DFT results

1. monoclinic dipraseodymium trioxide: hybrid DFT (HSE06) (remark: 4f levels left out) theoretical energy band gap 5.0 eV; vs experiment: Pr2O3 (hexagonal, P-3m1): band gap = 3.8 eV
2. Ac2NiMnO6 (space group P-3m1): r2SCAN+U fit to orders, mean field TC^MFA (total-energy mapping) 466 K